HSE06 on r2SCAN geometries gives an In atom (bonded to 4 O; 3.24 Å from the defect) at interstitial H (charge -1; as H on metal; nearest metals Zn at 1.6 Å, In at 2.1 Å, Zn at 2.1 Å, Ga at 3.0 Å and In at 3.2 Å) in a-InGaZnO$_{4}$ at a low density of 4.75 g/cm³ (remark: such values missed their lab check, which had only other elements; a learned potential made the glass; usually not the lowest form at this charge) a C_Q (e²qQ/h) of ¹¹⁵In of -348 MHz. HSE06 on r2SCAN geometries gives an In atom (bonded to 6 O; 3.53 Å from the defect) at interstitial H (charge -1; as a hydroxyl; nearest metals In at 2.5 Å, In at 2.8 Å, In at 2.8 Å, Ga at 2.8 Å and Zn at 2.9 Å) in In-Ga-Zn oxide (amorphous, 10:1:1 metal atomic ratio) (remark: such values missed their lab check, which had only other elements; a learned potential made the glass; it may ionize in a larger cell; metals trap two of the electrons, and in HSE06 such forms are almost never as stable as charge +1; includes a lasting rearrangement of the glass) a C_Q (e²qQ/h) of ¹¹⁵In of -111 MHz. LAK on r2SCAN geometries predicts that an In atom (bonded to 5 O; 3.83 Å from the defect) at interstitial H (charge -1; as H on metal; nearest metals In at 1.8 Å, In at 2.2 Å, Ga at 2.6 Å, In at 2.8 Å and In at 3.4 Å) in In-Ga-Zn oxide (amorphous, 3:1:1 metal atomic ratio) (remark: such values missed their lab check, which had only other elements; a learned potential made the glass; usually not the lowest form at this charge; includes a lasting rearrangement of the glass) has a C_Q (e²qQ/h) of ¹¹⁵In of 192 MHz. r²SCAN gives an In atom (bonded to 5 O and 1 H; to 6 O without the defect; 1.93 Å from the defect) at interstitial H (charge -1; as H on metal; nearest metals Zn at 1.6 Å, In at 1.9 Å, In at 3.0 Å, Zn at 3.3 Å and Zn at 3.3 Å) in In-Ga-Zn oxide (amorphous, 2:2:1 metal atomic ratio) (remark: such values missed their lab check, which had only other elements; a learned potential made the glass; usually not the lowest form at this charge; includes a lasting rearrangement of the glass) a C_Q (e²qQ/h) of ¹¹⁵In of -136 MHz and an asymmetry parameter of the nuclear quadrupole interaction of 0.10. HSE06 on r2SCAN geometries gives an In atom (bonded to 6 O; 3.30 Å from the defect) at an O vacancy holding two H (charge 0; as two H on metals; the missing O was bonded to 1 In and 2 Ga; nearest metals Ga at 1.8 Å, In at 2.1 Å, Ga at 2.9 Å, Ga at 3.0 Å and Ga at 3.3 Å) in non-crystalline In-Ga oxide of metal composition In:Ga = 1:1 (remark: such values missed their lab check, which had only other elements; a learned potential made the glass; includes a lasting rearrangement of the glass) a C_Q (e²qQ/h) of ¹¹⁵In of 290 MHz. LAK on r2SCAN geometries predicts that an In atom (bonded to 6 O; 3.93 Å from the defect) at an O vacancy holding two H (charge 0; as two H on metals; the missing O was bonded to 2 In and 1 Ga; nearest metals Ga at 1.8 Å, In at 2.1 Å, Zn at 3.0 Å, In at 3.2 Å and Zn at 3.4 Å) in In-Ga-Zn oxide (amorphous, 5:1:6 metal atomic ratio) (remark: such values missed their lab check, which had only other elements; a learned potential made the glass; includes a lasting rearrangement of the glass) has a C_Q (e²qQ/h) of ¹¹⁵In of -171 MHz. LAK on r2SCAN geometries gives an In atom (bonded to 5 O; 3.31 Å from the defect) at an O vacancy holding two H (charge 0; as two H on metals; the missing O was bonded to 2 In and 2 Ga; nearest metals Ga at 2.1 Å, In at 2.1 Å, Ga at 2.2 Å, In at 2.5 Å and Ga at 3.3 Å) in non-crystalline In-Ga oxide of metal composition In:Ga = 3:1 (remark: such values missed their lab check, which had only other elements; a learned potential made the glass) a C_Q (e²qQ/h) of ¹¹⁵In of -228 MHz. r²SCAN predicts that an In atom (bonded to 6 O; 3.89 Å from the defect) at an O vacancy holding two H (charge 0; as two H on metals; the missing O was bonded to 1 In, 1 Ga and 2 Zn; nearest metals Ga at 1.9 Å, Zn at 2.1 Å, Zn at 2.1 Å, In at 2.4 Å and Zn at 3.3 Å) in In-Ga-Zn oxide (amorphous, 2:1:3 metal atomic ratio) (remark: such values missed their lab check, which had only other elements; a learned potential made the glass) has a C_Q (e²qQ/h) of ¹¹⁵In of -268 MHz and an asymmetry parameter of the nuclear quadrupole interaction of 0.86. HSE06 on r2SCAN geometries gives an In atom (bonded to 6 O; 3.85 Å from the defect) at interstitial H (charge -1; as a hydroxyl; nearest metals Zn at 2.4 Å, In at 2.6 Å, In at 2.6 Å, In at 3.0 Å and In at 3.0 Å) in amorphous In-Ga-Zn oxide (In:Ga:Zn = 4:2:3) (remark: such values missed their lab check, which had only other elements; a learned potential made the glass; it may ionize in a larger cell; metals trap two of the electrons, and in HSE06 such forms are almost never as stable as charge +1; includes a lasting rearrangement of the glass) a C_Q (e²qQ/h) of ¹¹⁵In of -238 MHz. LAK on r2SCAN geometries predicts that an In atom (neighbours O at 2.03, 2.05, 2.07, 2.19 and 2.52 Å; nearest metal Ga at 3.07 Å; 3.07 Å from the defect) at interstitial H (charge +1; as a hydroxyl; nearest metals Zn at 2.5 Å, In at 2.5 Å, In at 2.6 Å, Ga at 2.7 Å and In at 3.1 Å) in In-Ga-Zn oxide (amorphous, 2:1:1 metal atomic ratio) (remark: such values missed their lab check, which had only other elements; a learned potential made the glass) has a C_Q (e²qQ/h) of ¹¹⁵In of 361 MHz and an asymmetry parameter of the nuclear quadrupole interaction of 0.60. r²SCAN predicts that an In atom (bonded to 6 O; 2.53 Å from the defect) at interstitial H (charge +1; as a hydroxyl; nearest metals Ga at 2.5 Å, In at 2.5 Å, In at 2.5 Å, Zn at 2.7 Å and In at 3.3 Å) in In-Ga-Zn oxide (amorphous, 4:1:1 metal atomic ratio) (remark: such values missed their lab check, which had only other elements; a learned potential made the glass) has a C_Q (e²qQ/h) of ¹¹⁵In of 211 MHz and an asymmetry parameter of the nuclear quadrupole interaction of 0.64. LAK on r2SCAN geometries gives an In atom (bonded to 6 O at 2.10 to 2.32 Å) in amorphous form of In$_{2}$O$_{3}$ (defect-free, quenched sample 4) (remark: such values missed their lab check, which had only other elements; a learned potential made the glass) a C_Q (e²qQ/h) of ¹¹⁵In of 183 MHz. r²SCAN predicts that an In atom (bonded to 5 O; 2.33 Å from the defect) at an O vacancy (charge +2; the missing O was bonded to 3 In and 1 Zn; nearest metals Zn at 1.9 Å, In at 2.3 Å, In at 2.4 Å, In at 2.6 Å and In at 3.4 Å) in In-Ga-Zn oxide (amorphous, 3:1:2 metal atomic ratio) (remark: such values missed their lab check, which had only other elements; a learned potential made the glass; includes a lasting rearrangement of the glass) has a C_Q (e²qQ/h) of ¹¹⁵In of -122 MHz and an asymmetry parameter of the nuclear quadrupole interaction of 0.77. r2SCAN with semicore states gives an In atom (bonded to 5 O at 2.10 to 2.23 Å) in amorphous In-Zn oxide (In:Zn = 1:5) (defect-free, quenched sample 2) (remark: such values missed their lab check, which had only other elements; a learned potential made the glass) a C_Q (e²qQ/h) of ¹¹⁵In of 198 MHz. LAK on r2SCAN geometries gives an In atom (bonded to 5 O at 2.03 to 2.26 Å) in non-crystalline In-Zn oxide of metal composition In:Zn = 1:3 (defect-free, quenched sample 3) (remark: such values missed their lab check, which had only other elements; a learned potential made the glass) a C_Q (e²qQ/h) of ¹¹⁵In of -285 MHz. r²SCAN gives an In atom (bonded to 5 O; to 4 O without the defect; 3.06 Å from the defect) at an O vacancy holding two H (charge +2; as one H on metal and a hydroxyl; the missing O was bonded to 4 In; nearest metals In at 1.9 Å, In at 2.2 Å, In at 2.3 Å, In at 2.3 Å and Zn at 3.5 Å) in non-crystalline In-Zn oxide of metal composition In:Zn = 1:1 (remark: such values missed their lab check, which had only other elements; a learned potential made the glass) a C_Q (e²qQ/h) of ¹¹⁵In of 247 MHz and an asymmetry parameter of the nuclear quadrupole interaction of 0.56.